Simulation summary

When a shorted capacitor of polar (Pca21) Hf0.5Zr0.5O2 (001) between Re(0001) electrodes (8 cation planes thick, ordered alloy, hcp Re strained to fit the film, abrupt single-domain model, polarization counted from cubic fluorite) is calculated with PBEsol on r2SCAN+rVV10 geometries (remark: not checked against measurements; the electrode is strained by up to 5.5%), the internal electric field along the film normal (positive along the polarization) is 4.9 MV/cm.

We ran r2SCAN+rVV10 on wurtzite AlN with Be on 8.33% of the cation sites and Ge on 8.33% of the cation sites (stress-free, one quasi-random Al40Be4Ge4N48 cell) and found that its internal parameter u averaged over the cell is 0.3813.

We ran r2SCAN+rVV10 on the etch step (*N)GeF3 + HF(g) → *NH + GeF4(g) (HF breaking the last Ge-N back bond; once the site has reacted with 2 HF; Ge in place of the reacting Si atom; the site also has a dative bond to *NH; the site also has a dative bond to *NH2) on NH2/NH-terminated β-Si3N4(0001) (6.0 NH2/nm², 6.0 NH/nm²) (1.50 nm² supercell) (remark: this method missed its lab check on barriers; a higher saddle may lie on the way; other bonds change too; the by-product is still bonded; the reference surface relaxed to a lower form) and found that its ΔE‡_rev (adsorbed products → TS) is 1.85 eV.

When aqueous [Hf(C2H2O3)(H2O)6]²⁺ (dodecahedral, singlet, ligand bound by 1 alcohol O and 1 carboxyl O; ligand, in any protonation state: glycolate) is calculated with B3LYP-D4/C-PCM with no outer waters, the O–H bond length for the most positively charged H is 0.972 Å, the ZPE correction is 509.2 kJ/mol and the coordination number of hafnium is 8.

When monoclinic (P21/c) HfO2 with La on 6.25% of the cation sites and V on 6.25% of the cation sites (stress-free, one quasi-random Hf28La2V2O64 cell) is calculated with r2SCAN+rVV10, the La effective coordination number is 6.5, the average bond length of La is 2.354 Å, the Hf effective coordination number is 6.5, the average bond length of Hf is 2.119 Å, the V effective coordination number is 4.3 and the average bond length of V is 1.816 Å.

We ran B3LYP-D4/C-PCM with no outer waters on [Hg(SO4)(OH)(H2O)2]⁻(aq) (distorted seesaw, singlet, ligand bound by 1 sulfuryl O; ligand, in any protonation state: sulfate) and found that its Hg–O(sulphuryl) bond length is 2.069 Å, its Hg–OH bond length is 2.016 Å, its shortest Hg–O(aqua) bond length is 2.735 Å and its longest Hg–O(aqua) distance is 2.787 Å.

When the band of the bend of CH bonded to two C (mixed with the C-C stretch of CH bonded to two C; bend of CH bonded to two C and Si; the 4th highest in wavenumber of 7 such; one mode per cell) at the reacting site after the step Si-H* + CoCp2 → Si-C5H5* + CoH(C5H5) on H-saturated Si(100)-2×1 (two H per dimer, one on each Si) (1.2 nm² supercell) is calculated with r2SCAN+rVV10 (remark: the product may have lower forms), the participation of the named motion in the band is 41 %.

We ran TASK on r2SCAN+rVV10 geometries on a shorted capacitor of wurtzite Al0.67Sc0.33N (0001) on W(110) and under Al(111) (8 cation planes thick, ordered alloy with zigzag chains of the rarer cation, bcc W and fcc Al strained to fit the film, abrupt single-domain model, at the bottom electrode) (remark: the same calculation in r2SCAN+rVV10 missed its lab check; an electrode reconstructed; includes any change in the interface's bonding) and found that its Φn(P away from electrode) − Φn(P toward electrode) is -0.61 eV.

When SiH2(NHtBu)2 adsorbed on 4H-SiC(0001), with one H on each top Si atom (coverage 0.64 per nm², intact) is calculated with HSE06-D3//r2SCAN+rVV10 (remark: not checked against measurements), the adsorption energy (negative if bound) is -0.66 eV.

When scission of the Si-O bond of SiF-O by H3PO4 in aqueous solution, at a corner of the Si6O9 prism cluster (a model of SiO2), on the edge joining its two triangular faces, with H on all other corners (3 additional explicit H₂O, etchant at 1 mol L⁻¹, alternative pathway (associative) rather than the lowest found) is calculated with ωB97M-V/SMD//B3LYP-D4 (remark: this method missed its lab check), the ΔG‡ at 25 °C (maximum rise in G from the reactants or any prior minimum) is 79.5 kJ/mol.

We ran r²SCAN on an O atom (bonded to 2 In and 1 Ga; 2.55 Å from the defect) at an O vacancy holding two H (charge 0; as two H on metals; the missing O was bonded to 2 In and 1 Ga; nearest metals Ga at 1.7 Å, In at 2.2 Å, In at 2.2 Å, In at 3.6 Å and Ga at 3.7 Å) in amorphous In-Ga oxide (In:Ga = 1:1) (remark: not checked against measurements; a learned potential made the glass; with the core hole its sign may differ) and found that its initial-state ΔBE(O 1s) vs. the O mean in the defect-free film is -0.12 eV and its O 1s BE shift (initial state only, same atom, defective minus pristine) is 0.06 eV.

When the band of the O-H stretch of OH bonded to Y (one mode per cell) at the reacting site before the step Y-O-H* + HfCl4 → Y-O-HfCl3* + HCl (earlier: YCp3 binds at O-H and loses Cp as CpH, then H2O replaces the grafted group's Cp with OH, releasing CpH (twice)) on OH-terminated α-cristobalite SiO2(101) with 4.9 single Si-OH groups per nm² (1.6 nm² supercell) is calculated with r2SCAN+rVV10 (remark: one OH had gained or lost an atom beforehand, which the equation doesn't show; noisy force constants), the longitudinal interatomic force constant (Cartesian IFC) of the bond is 53.3 eV/Å².